DFT results

According to harmonic transition-state theory on rev-vdW-DF2, the reaction Al(C2H5)(acac)* → Al(C2H5)* + acac* on Al/Ir-terminated IrAl(110) (acac: acetylacetonate) (remark: this method missed its lab check on barriers; the saddle has no imaginary mode on a rigid slab; the surface itself rearranges; a much lower path may exist) has a log₁₀ of the forward rate constant k_f (s⁻¹) at 200 °C of -1.3, a log₁₀ of the forward rate constant k_f (s⁻¹) at 300 °C of 1.3, a log₁₀ of the forward rate constant k_f (s⁻¹) at 400 °C of 3.1 and a log10 of the site-normalized backward rate constant in s⁻¹ at unit coverages, 300 °C of 7.5.
At the HSE06 hybrid DFT level, Si on N's site next to a vacancy of N in β-Si3N4 in P63/m (charge -3, spin 1/2, on the N site with 3 Si at a mean 1.74 Å and the N site with 3 Si at a mean 1.74 Å, about C1 symmetry, nucleus: Si with 4 N at 1.71 to 1.75 Å, 3.23 Å from the atom with the most spin) shows a spin density integrated over the atom's Voronoi cell of 0.017 electrons, an atomic s spin population ρ_s (PAW sphere) of 0.005 electrons, a spin-up minus spin-down p occupation in the atom's PAW sphere of 0.007 electrons and a d contribution to the site's PAW-sphere spin magnetisation of 0.002 electrons.
At the PBE0-D3(BJ) level, the gas-phase reaction Se(iPr)2 → Se(iPr) + iPr shows a Se-C bond distance to the departing ligand in the reactant complex of 1.965 angstrom, a total Mayer-Wiberg bond order to the leaving ligand of 0.96, a relaxed force constant of the dissociating bond of 232 N/m, a net Bader charge on the leaving group in the reactant of -0.05 e and an electronic dissociation energy with fragments kept at their geometries in the reactant of 298 kJ mol⁻¹.
According to r2SCAN meta-GGA, the Ti-O pair (Ti on Al's site and interstitial O) in CuAl2 in I4/mcm (θ phase structure, 96-site supercell, 3.68 Å apart, sharing 1 host neighbour, O beside 4 Al) has an excess relaxation volume of the pair over the two separated defects combined of 1.3 Å³, a maximum displacement d_max of the host atoms of 0.58 angstrom, a net Bader charge of titanium of 1.09 e, a minimum Ti-Al distance of 2.66 angstrom, an offset Δr(Ti) from the lattice site of 0.61 angstrom and a net Bader charge of oxygen of -1.83 e.